Calculated properties

Compound & Case & Functional & Remark & Result \\
\hline
an In dangling bond (backed by two P and one O) with Si in place of the In near the interface of Al2O3 on In-terminated InP(001) & 0.3 Å into the InP from interface 2, the lower cation-terminated (001) face of InP against Al2O3 & HSE06 & one site in one model; one charge is only metastable; the defect moves or rebonds away from this site; this method missed its lab check & transition level above valence band of InP (+1/-2) 2.06 eV; transition level above valence band of InP (-1/-2) 1.89 eV \\
H interstitial near the interface between HfO$_{2}$ and In-terminated InP(001) & 1.3 Å into the InP from interface 2, the lower cation-terminated (001) face of InP against HfO2, bonded to 1 O at charge +1, bonded to 1 Hf + 1 In at charge -1 & HISS & one site in one model; one charge is only metastable; its depth differs with its charge; the same calculation in HSE06 missed its lab check & transition level above valence band of InP (+1/0) 3.53 eV; transition level above valence band of InP (+1/-1) 2.20 eV \\